Simulation summary

| Formula | Space group | System | Theory | Remark | Result |
|---|---|---|---|---|---|
| NH$_2$ adlayer on Si-terminated C54-TiSi$_2$(111) | - | 1.36 nm² cell | rev-vdW-DF2 | the surface itself rearranges; lies above a mixture of thinner and denser layers in rev-vdW-DF2 | Φ at 7.3 adsorbates per nm² 2.58 eV; layer-averaged Bader charge of the adsorbates at a surface density of 7.3 nm⁻² -0.78 e; Φ at 8.8 adsorbates per nm² 2.51 eV; layer-averaged Bader charge of the adsorbates at a surface density of 8.8 nm⁻² -0.77 e |
| pristine (110) facet of rutile-type SnO$_2$ | - | O atom (in ClMoO2; bonded to Mo) of the adsorbed product of the step MoO2Cl2 → MoO2Cl* + Cl*, coverage 0.78 per nm² | PBEsol ΔSCF on r2SCAN+rVV10 geometries | not checked against measurements; the product may have lower forms; less sure, as electrons probably drifted into a level that the hole pulls down | E$_B$(O 1s) − E$_B$(O 1s, O bonded to Mo in MoO$_2$Cl$_2$ gas) -1.04 eV |
| otherwise clean germanium(001)-2×1, strained by −1.5% in-plane | - | reaction Cl* + H* → HCl(g) (recombinative desorption) at the two atoms of one dimer (Ge-Cl and Ge-H), 2.48 nm² cell | RPBE//r2SCAN+rVV10 | not checked against measurements | reaction energy to the separated products 1.25 eV; reaction energy with products still adsorbed 1.30 eV; energy needed to release the adsorbed product into the gas phase -0.05 eV |
| hexagonal HfBe$_5$ | P6/mmm, No. 191 | r2SCAN structure | r2SCAN + SOC + Boltzmann transport with a constant mean free path | not checked against measurements | transverse Lorentz-force magnetoresistance Δρ/ρ (mean over three axes, B × MFP = 100 T nm) 1.5 %; transverse Lorentz-force magnetoresistance Δρ/ρ (mean over three axes, B × MFP = 1000 T nm) 68 %; longitudinal orbital MR ratio [ρ(B) − ρ(0)]/ρ(0) at Bℓ = 100 T nm, three-axis mean 0.33 %; longitudinal orbital MR ratio [ρ(B) − ρ(0)]/ρ(0) at Bℓ = 1000 T nm, three-axis mean 5.9 % |
| a free-standing (110) film of 8 cation layers cut from polar orthorhombic (Pca21) ZrO2 | - | polar axis c, at -1.5% biaxial strain, bare | one-shot HSE06 on r2SCAN+rVV10 orbitals and geometries | this method missed its lab check; the k-mesh can miss a band edge | ionization energy (IE) from the bulk VBM to the mean vacuum level of the two faces 6.84 eV |
| S substituting for Ti at the coincidence interface of C54 TiSi2(001) with Ti-terminated TiN(111) | - | substituting for Ti 0.6 Å from the interface plane, one solute atom per 1.38 nm², matched at 7:19 surface cells, rotated by 4.2°, TiN strained by -3.1% and -3.6%, with a the shortest axis and c the longest | r2SCAN | not checked against measurements; an idealized interface, with no sites tried inside the TiN; may not be fully relaxed; the host has moments that may be an artifact; the interface was relaxed in a higher electronic state; the solute relaxes over 1 Å off that site | impurity segregation energy with respect to a substitutional lattice site in bulk TiSi$_2$ (negative if bound) -2.69 eV |
| gas-phase dissociative ionization e⁻ + SiH(OMe)2 → Si(OMe)2 + H⁺ + 2 e⁻ | - | - | B2GP-PLYP-D3(BJ)//ωB97X-D3(BJ) | not checked against measurements | thermochemical threshold E$_{th}$(0 K) 15.27 eV |
| amorphous InGaZnO4 of low density (5.24 g/cm³) | - | Zn atom (bonded to 4 O; 2.97 Å from the defect) at an O vacancy holding two H (charge +2; as one H on metal and a hydroxyl; the missing O was bonded to 1 In, 1 Ga and 1 Zn; nearest metals Ga at 1.6 Å, Zn at 2.0 Å, Zn at 3.0 Å, In at 3.0 Å and In at 3.6 Å) | r2SCAN | such values missed their lab check; a learned potential made the glass | ⁶⁷Zn quadrupolar coupling constant C_Q 28.9 MHz; asymmetry parameter η of the electric field gradient tensor 0.68 |
| Sc-doped rocksalt GaN with 33.3% of the cation sites substituted | - | stress-free, one quasi-random Ga32Sc16N48 cell | r2SCAN | - | unit-cell edge length a 4.324 Å |
| Al$_{0.67}$Sc$_{0.33}$N:Ti with compensating cation vacancies, layered hexagonal with the layers fixed flat, cation-site fractions 18.8% Ti and 6.25% vacant | - | stress-free, one quasi-random Al20Sc16Ti9N48 cell | r2SCAN+rVV10 | - | effective coordination number (ECN) of N 4.2; mean bond length around N 2.016 Å |
| pseudomorphic Ir film on Mg(0001) | - | 2 monolayers | r2SCAN+rVV10 | - | WF 5.10 eV; closest film–substrate contact to Mg, first film layer 2.70 Å; unsigned Hirshfeld spin moment per atom in the outermost layer 0.95 μB; d-band centre of the outermost atomic layer, referenced to the Fermi energy -1.79 eV |
| Mo | - | vacancy-Mg pair (V$_{Mo}$–Mg$_{Mo}$), in the lowest form on its migration path | r2SCAN | a rival form or path lies close; the same calculation in PBEsol missed its lab check | minimum principal component of the elastic dipole tensor (positive = expansive) -9.6 eV; second-largest principal component of the elastic dipole tensor (positive if the defect expands the lattice) -5.7 eV; P$_1$ (elastic dipole principal values ordered P$_1$ ≥ P$_2$ ≥ P$_3$, positive for dilatation of the crystal) -5.7 eV |
| Sc- and Nb-codoped o-HfO$_2$ (Pca2₁), Sc at 3.12% and Nb at 3.12% of the cation sublattice | - | stress-free, one quasi-random Hf30ScNbO64 cell, lowest unconstrained path found for polarization reversal in 32 formula units | PBEsol | not checked against measurements | barrier height for polarization switching 56.6 meV per formula unit |
| the gas-phase dissociative electron attachment e⁻ + Se(SiMe3)F → SeF⁻ + SiMe3 | - | - | PBE0-D3(BJ)//ωB97X-D3(BJ) | not checked against measurements | thermochemical threshold E$_{th}$(0 K) 1.13 eV |
| an extra Na atom in porous organosilicate glass (SiCOH) with two methyl groups to three Si | - | charge +1, mean over cells | HSE06 on r2SCAN geometries | not checked against measurements; the glass is a bond-switching model; a saddle is unconfirmed | effective migration barrier over 10 Å, measured from the lowest site 0.61 eV |
| gaseous SnF4(NCMe) | - | name: (acetonitrile)tetrafluorotin | binary-encounter-Bethe (BEB) theory on Hartree-Fock orbitals with an ωB97M-V threshold | not checked against measurements; its ionization threshold is unsure | maximum total electron ionization cross section σ$_{max}$ 11.8 Å²; electron impact energy at maximum σ$_{ion}$ 103 eV |
| AlN | - | N-site B, charge -2, no free-carrier scattering, 1e20 defects/cm³ | HSE06 (partly with r2SCAN force constants) + T-matrix and Boltzmann transport | the same calculation in r2SCAN missed its lab check on dopants that give free carriers; the defect's scattering is probably a little low; the change in the bonds probably reaches beyond the atoms calculated | κ$_{lat}$ perpendicular to c at room temperature 195 W m⁻¹ K⁻¹; κ$_L$ ∥ c at room temperature 178 W m⁻¹ K⁻¹ |
| splitting of PH(O)(OCH$_2$CH$_3$)-OCH$_2$CH$_3$ at its P-O bond by OH⁻ dissolved in water | - | 3 further explicit waters, etchant at 1 mol/L, associative path | DLPNO-CCSD(T)/CBS//B3LYP-D4 plus ωB97M-V/SMD solvation | this method missed its lab check | Gibbs free energy of association of the separated reactants into the reactant complex at 25 °C 30.7 kJ mol⁻¹; G(TS1) − G(separated reactants) for P–O formation at 25 °C 71.2 kJ mol⁻¹; Gibbs free energy change for forming the intermediate adduct from the separated reactants at 25 °C 48.2 kJ mol⁻¹; ΔG‡ of TS2 (P–O scission with 2 H transfers, 25 °C) measured from the separated reactants 58.5 kJ mol⁻¹; ΔG of the product complex vs. separated reactants (25 °C) -68.1 kJ mol⁻¹ |
| surface reaction cyclo[C(CH$_2$CH$_3$)(O)CHCHCHCH](a) → CH$_3$CH$_2$C(O)CHCHCHCH(a) on the Ir(111) facet | - | - | harmonic transition-state theory on rev-vdW-DF2 | this method missed its lab check on barriers | log10 of the forward rate constant in s⁻¹ at 200 °C 6.1; log10 of the forward rate constant in s⁻¹ at 300 °C 7.4; log10 of the forward rate constant in s⁻¹ at 400 °C 8.4; log10 of the reverse rate constant in s⁻¹ at 300 °C 4.8 |
| the 180° domain wall on (100) in polar orthorhombic (Pca21) Hf0.5Zr0.5O2 | - | with the tetragonal pattern kept and the polar layers in register, cations ordered in planes that alternate along c | r2SCAN+rVV10 | not checked against measurements | theoretical electronic band gap (of a single domain, on the supercell's k-mesh) 4.5 eV; theoretical electronic band gap (with the walls, on the supercell's k-mesh) 4.2 eV; valence band maximum referenced to the monodomain VBM 0.17 eV; ΔE$_c$ relative to a single domain -0.12 eV |
| hydroxylated MgO(111) substrate with 13.1 × 10¹⁴ bridging OH groups/cm² | - | O atom (in CH3O3S; bonded to S, and to 3 Mg of the surface) of the adsorbed product of the step OH* + MeSO3H → O3SMe* + H2O, coverage 1.09 per nm² | HSE06 ΔSCF on r2SCAN+rVV10 geometries | not checked against measurements; the product may have lower forms | O 1s core-level shift vs. S-bonded O in gaseous MeSO3H -2.98 eV |
| AlN (wurtzite), In content 8.33% of all cation sites, In in alternate (0001) layers only | - | stress-free, Al44In4N48 cell, uniform polarization reversal through the layered hexagonal structure | LDA | the same calculation in r2SCAN+rVV10 missed its lab check; real films switch at far lower fields | E$_c$,int from the path's maximum slope, forward direction 31.9 MV/cm; intrinsic coercive field from the maximum slope of the switching path, backward 32.1 MV/cm |
| dissociation of adsorbed AlH(Me-amd) into adsorbed AlH and adsorbed Me-amd on Cu(111) | - | Me-amd: N,N'-dimethylacetamidinate | harmonic transition-state theory on rev-vdW-DF2 | this method missed its lab check on barriers; DFT didn't follow the whole path | log10 of the forward rate constant in s⁻¹ at 200 °C -0.7; log10 of the forward rate constant in s⁻¹ at 300 °C 1.5; log10 of the forward rate constant in s⁻¹ at 400 °C 3.0; base-10 logarithm of the per-site reverse rate constant in s⁻¹ at 300 °C and unit coverages 11.8 |
| a free-standing (-101) film of 8 cation layers cut from monoclinic (P21/c) Hf0.5Zr0.5O2 | - | Hf and Zr in alternate planes, with 2 × (O replaced by 2 F) on each face per 35 Å² cell | r2SCAN+rVV10 | not checked against measurements | effective CN in cation plane 1, numbered from the surface inward and averaged over both faces 5.8; effective CN in cation plane 2, numbered from the surface inward and averaged over both faces 6.7; effective CN in cation plane 3, numbered from the surface inward and averaged over both faces 6.7; effective CN in cation plane 4, numbered from the surface inward and averaged over both faces 6.7 |